{"formula": "amorphous SiO2 surface model (OH coverage = 4.1 nm⁻²)", "case": "band of the Si-O stretch of OH bonded to Ru and Si (one mode per cell) at the reacting site before the step O-H* + O-Ru(EtCp)* → (O)2Ru* + EtCpH (earlier: Ru(EtCp)(dmpd) binds at O-H and loses dmpd as Hdmpd; dmpd = 2,4-dimethylpentadienyl), lateral cell size 1.5 nm²", "xc": "PBEsol", "remark": "such values missed their lab check in r2SCAN+rVV10; one small patch, and a learned potential made the glass", "band position (harmonic approximation) [cm-1]": 853}